DFT results

formula, symmetry, method, "near-Fermi-level density of states (DOS, window half-width ≈ 0.2 eV) [states/eV per atom]", largest on-site spin moment [μ_B], maximum magnitude of the site-projected orbital moment [μ_B]
tetragonal Mn₂CoInN, P4/mmm, LDA+SOC, 0.985, 1.342, 0.009